Q: What does DFT-HSE06 give for Na8O10P2 (space group C2/m)?
A: The theoretical bandgap is 4.5 eV.

Q: What does VASP (PBEsol) give for sodium-doped Cu2O with a dopant concentration of 10^15 cm⁻³, annealed at 500 °C after growth at 500 °C, an anion share of 0.6 and a hydrogen partial pressure of 10^−2 bar (remark: hydrogen from H2 or its compound with the anion, whichever gives it the lower chemical potential)?
A: The acceptor energy level is 0.145 eV and the decimal logarithm of the compensation charge density in cm⁻³ is 12.75.

Task: estimate the HSE06 with charge correction, and PBE+U band edges corrected to HSE06 result for the Na–S center in Al30In6N36.
Answer: trap energy measured from the top of the valence band 1.444 eV

Q: What does DFT-HSE06 give for a gate stack of 2 nm HfO2 on 1.25 nm SiO2 with isolated Zr dopants in the HfO2?
A: The E_bind is 0.000 eV.

Task: estimate the DFT-HSE06 result for LiGaP2S6 (space group P312).
Answer: theoretical bandgap 2.5 eV

Q: What does DFT-r2SCAN give for PdHoGe (space group Imm2)?
A: The enthalpy of formation is -1.1 eV atom⁻¹.

Task: estimate the DFT-r2SCAN result for MgZn2-type Al2Hf.
Answer: magnetization M 0.0 μB/atom

Task: estimate the VASP (PBE, half hole) result for a surface of H3C–Si(O)(O)–Si–OCH3 dimers at a strain of +1%.
Answer: O 1s BE shift -0.07 eV and Si 2p chemical shift for the left atom 2.21 eV

Q: What does an optimally tuned hybrid (PBE-based) give for thallous molybdate (space group C2)?
A: The tuned fraction of short-range exact exchange is 54.4 % and the spread of the Wannier function used for tuning is 2.18 Å².

Task: estimate the DFT-r2SCAN result for PtPrP (space group P-6m2).
Answer: volume 21 Å³/atom

Task: estimate the VASP (PBEsol with hybrid band edges) result for niobium-doped WS2 with a dopant concentration of 10^20.62 cm⁻³, grown at 600 °C and anion share 0.7.
Answer: log10 hole carrier concentration (cm-3) 20.62, acceptor energy level 0.186 eV and chemical-potential supersaturation 0.382 eV

Q: What does effective-mass theory with HSE06 parameters and dopant level, in ionisation statistics give for SiC with 1.2×10¹⁶ cm⁻³ P at +0.44% strain?
A: The freeze-out temperature T_f is 114 K.